Calculated properties

## gaseous Ga(C5Me5)Me2, name: dimethyl(pentamethylcyclopentadienyl)gallium
G0W0@ωB97X-D3(BJ)//ωB97X-D3(BJ) results
remark: not checked against measurements
binding energy of occupied level 2 counted down from the HOMO, degenerate levels counted once: 9.6 eV
binding energy of occupied level 3 counted down from the HOMO, degenerate levels counted once: 10.7 eV
binding energy of occupied level 4 counted down from the HOMO, degenerate levels counted once: 11.4 eV
binding energy of occupied level 5 counted down from the HOMO, degenerate levels counted once: 12.2 eV
binding energy of occupied level 6 counted down from the HOMO, degenerate levels counted once: 13.3 eV
binding energy of occupied level 7 counted down from the HOMO, degenerate levels counted once: 13.7 eV

## gaseous InBr3(thf), name: tribromo(tetrahydrofuran)indium
G0W0@ωB97X-D3(BJ)//ωB97X-D3(BJ) results
remark: not checked against measurements
binding energy of occupied level 2 counted down from the HOMO, degenerate levels counted once: 10.4 eV
binding energy of occupied level 3 counted down from the HOMO, degenerate levels counted once: 10.7 eV
binding energy of occupied level 4 counted down from the HOMO, degenerate levels counted once: 11.5 eV
binding energy of occupied level 5 counted down from the HOMO, degenerate levels counted once: 11.6 eV
binding energy of occupied level 6 counted down from the HOMO, degenerate levels counted once: 11.8 eV
binding energy of occupied level 7 counted down from the HOMO, degenerate levels counted once: 13.1 eV

## gaseous GaCl3(PH3), name: trichloro(phosphine)gallium
G0W0@ωB97X-D3(BJ)//ωB97X-D3(BJ) results
remark: not checked against measurements
binding energy of occupied level 2 counted down from the HOMO, degenerate levels counted once: 11.6 eV
binding energy of occupied level 3 counted down from the HOMO, degenerate levels counted once: 13.0 eV
binding energy of occupied level 4 counted down from the HOMO, degenerate levels counted once: 13.2 eV
binding energy of occupied level 5 counted down from the HOMO, degenerate levels counted once: 16.0 eV
binding energy of occupied level 6 counted down from the HOMO, degenerate levels counted once: 16.0 eV
binding energy of occupied level 7 counted down from the HOMO, degenerate levels counted once: 23.1 eV

## gaseous ZnMe(NHtBu), name: (tert-butylamido)(methyl)zinc
G0W0@ωB97X-D3(BJ)//ωB97X-D3(BJ) results
remark: not checked against measurements
binding energy of occupied level 2 counted down from the HOMO, degenerate levels counted once: 10.2 eV
binding energy of occupied level 3 counted down from the HOMO, degenerate levels counted once: 11.4 eV
binding energy of occupied level 4 counted down from the HOMO, degenerate levels counted once: 11.9 eV
binding energy of occupied level 5 counted down from the HOMO, degenerate levels counted once: 12.1 eV
binding energy of occupied level 6 counted down from the HOMO, degenerate levels counted once: 12.9 eV
binding energy of occupied level 7 counted down from the HOMO, degenerate levels counted once: 13.0 eV

## gaseous SnMe3(Me-amd), name: (N,N'-dimethylacetamidinato)trimethyltin
G0W0@ωB97X-D3(BJ)//ωB97X-D3(BJ) results
remark: not checked against measurements
binding energy of occupied level 2 counted down from the HOMO, degenerate levels counted once: 8.9 eV
binding energy of occupied level 3 counted down from the HOMO, degenerate levels counted once: 9.9 eV
binding energy of occupied level 4 counted down from the HOMO, degenerate levels counted once: 9.9 eV
binding energy of occupied level 5 counted down from the HOMO, degenerate levels counted once: 11.0 eV
binding energy of occupied level 6 counted down from the HOMO, degenerate levels counted once: 11.5 eV
binding energy of occupied level 7 counted down from the HOMO, degenerate levels counted once: 13.2 eV

## gaseous ZnH(vinyl), name: hydrido(vinyl)zinc
G0W0@ωB97X-D3(BJ)//ωB97X-D3(BJ) results
remark: not checked against measurements
binding energy of occupied level 2 counted down from the HOMO, degenerate levels counted once: 12.0 eV
binding energy of occupied level 3 counted down from the HOMO, degenerate levels counted once: 13.9 eV
binding energy of occupied level 4 counted down from the HOMO, degenerate levels counted once: 15.4 eV
binding energy of occupied level 5 counted down from the HOMO, degenerate levels counted once: 17.1 eV
binding energy of occupied level 6 counted down from the HOMO, degenerate levels counted once: 17.2 eV
binding energy of occupied level 7 counted down from the HOMO, degenerate levels counted once: 18.8 eV

## gaseous SnH3(SiH3), name: trihydrido(silyl)tin
G0W0@ωB97X-D3(BJ)//ωB97X-D3(BJ) results
remark: not checked against measurements
binding energy of occupied level 2 counted down from the HOMO, degenerate levels counted once: 11.7 eV
binding energy of occupied level 3 counted down from the HOMO, degenerate levels counted once: 12.9 eV
binding energy of occupied level 4 counted down from the HOMO, degenerate levels counted once: 16.6 eV
binding energy of occupied level 5 counted down from the HOMO, degenerate levels counted once: 18.4 eV

## gaseous AlH2(NHtBu), name: (tert-butylamido)dihydridoaluminium
G0W0@ωB97X-D3(BJ)//ωB97X-D3(BJ) results
remark: not checked against measurements
binding energy of occupied level 2 counted down from the HOMO, degenerate levels counted once: 11.1 eV
binding energy of occupied level 3 counted down from the HOMO, degenerate levels counted once: 11.5 eV
binding energy of occupied level 4 counted down from the HOMO, degenerate levels counted once: 12.3 eV
binding energy of occupied level 5 counted down from the HOMO, degenerate levels counted once: 13.2 eV
binding energy of occupied level 6 counted down from the HOMO, degenerate levels counted once: 13.3 eV
binding energy of occupied level 7 counted down from the HOMO, degenerate levels counted once: 13.6 eV

## gaseous InCl(PH3), name: chloro(phosphine)indium
G0W0@ωB97X-D3(BJ)//ωB97X-D3(BJ) results
remark: not checked against measurements
binding energy of occupied level 2 counted down from the HOMO, degenerate levels counted once: 10.2 eV
binding energy of occupied level 3 counted down from the HOMO, degenerate levels counted once: 10.5 eV
binding energy of occupied level 4 counted down from the HOMO, degenerate levels counted once: 11.0 eV
binding energy of occupied level 5 counted down from the HOMO, degenerate levels counted once: 13.0 eV
binding energy of occupied level 6 counted down from the HOMO, degenerate levels counted once: 14.2 eV
binding energy of occupied level 7 counted down from the HOMO, degenerate levels counted once: 21.2 eV

## gaseous GaEt2Cl, name: chlorodiethylgallium
G0W0@ωB97X-D3(BJ)//ωB97X-D3(BJ) results
remark: not checked against measurements
binding energy of occupied level 2 counted down from the HOMO, degenerate levels counted once: 11.0 eV
binding energy of occupied level 3 counted down from the HOMO, degenerate levels counted once: 11.3 eV
binding energy of occupied level 4 counted down from the HOMO, degenerate levels counted once: 12.7 eV
binding energy of occupied level 5 counted down from the HOMO, degenerate levels counted once: 13.1 eV
binding energy of occupied level 6 counted down from the HOMO, degenerate levels counted once: 13.3 eV
binding energy of occupied level 7 counted down from the HOMO, degenerate levels counted once: 13.5 eV

## gaseous Zn(dmp)2, name: bis(3-dimethylaminopropyl)zinc
G0W0@ωB97X-D3(BJ)//ωB97X-D3(BJ) results
remark: not checked against measurements
binding energy of occupied level 2 counted down from the HOMO, degenerate levels counted once: 7.9 eV
binding energy of occupied level 3 counted down from the HOMO, degenerate levels counted once: 9.1 eV
binding energy of occupied level 4 counted down from the HOMO, degenerate levels counted once: 10.5 eV
binding energy of occupied level 5 counted down from the HOMO, degenerate levels counted once: 11.2 eV
binding energy of occupied level 6 counted down from the HOMO, degenerate levels counted once: 11.4 eV
binding energy of occupied level 7 counted down from the HOMO, degenerate levels counted once: 12.5 eV

## gaseous ZnCl(OiPr), name: chloro(isopropoxo)zinc
G0W0@ωB97X-D3(BJ)//ωB97X-D3(BJ) results
remark: not checked against measurements
binding energy of occupied level 2 counted down from the HOMO, degenerate levels counted once: 10.6 eV
binding energy of occupied level 3 counted down from the HOMO, degenerate levels counted once: 11.8 eV
binding energy of occupied level 4 counted down from the HOMO, degenerate levels counted once: 13.0 eV
binding energy of occupied level 5 counted down from the HOMO, degenerate levels counted once: 13.0 eV
binding energy of occupied level 6 counted down from the HOMO, degenerate levels counted once: 13.2 eV
binding energy of occupied level 7 counted down from the HOMO, degenerate levels counted once: 13.8 eV

## gaseous Sn(SH)2, name: bis(sulfanyl)tin
G0W0@ωB97X-D3(BJ)//ωB97X-D3(BJ) results
remark: not checked against measurements
binding energy of occupied level 2 counted down from the HOMO, degenerate levels counted once: 9.5 eV
binding energy of occupied level 3 counted down from the HOMO, degenerate levels counted once: 10.4 eV
binding energy of occupied level 4 counted down from the HOMO, degenerate levels counted once: 11.0 eV
binding energy of occupied level 5 counted down from the HOMO, degenerate levels counted once: 13.4 eV
binding energy of occupied level 6 counted down from the HOMO, degenerate levels counted once: 13.5 eV
binding energy of occupied level 7 counted down from the HOMO, degenerate levels counted once: 15.5 eV

## gaseous Te(OiPr)2, name: diisopropoxotellurium
G0W0@ωB97X-D3(BJ)//ωB97X-D3(BJ) results
remark: not checked against measurements
binding energy of occupied level 2 counted down from the HOMO, degenerate levels counted once: 10.2 eV
binding energy of occupied level 3 counted down from the HOMO, degenerate levels counted once: 10.3 eV
binding energy of occupied level 4 counted down from the HOMO, degenerate levels counted once: 11.4 eV
binding energy of occupied level 5 counted down from the HOMO, degenerate levels counted once: 12.8 eV
binding energy of occupied level 6 counted down from the HOMO, degenerate levels counted once: 13.3 eV
binding energy of occupied level 7 counted down from the HOMO, degenerate levels counted once: 13.8 eV

## gaseous [LiH]2, name: lithium hydride dimer
G0W0@ωB97X-D3(BJ)//ωB97X-D3(BJ) results
remark: not checked against measurements
binding energy of occupied level 2 counted down from the HOMO, degenerate levels counted once: 9.8 eV

## gaseous TeBr4, name: tellurium tetrabromide
G0W0@ωB97X-D3(BJ)//ωB97X-D3(BJ) results
remark: not checked against measurements
binding energy of occupied level 2 counted down from the HOMO, degenerate levels counted once: 10.2 eV
binding energy of occupied level 3 counted down from the HOMO, degenerate levels counted once: 10.4 eV
binding energy of occupied level 4 counted down from the HOMO, degenerate levels counted once: 11.6 eV
binding energy of occupied level 5 counted down from the HOMO, degenerate levels counted once: 11.9 eV
binding energy of occupied level 6 counted down from the HOMO, degenerate levels counted once: 12.2 eV
binding energy of occupied level 7 counted down from the HOMO, degenerate levels counted once: 14.0 eV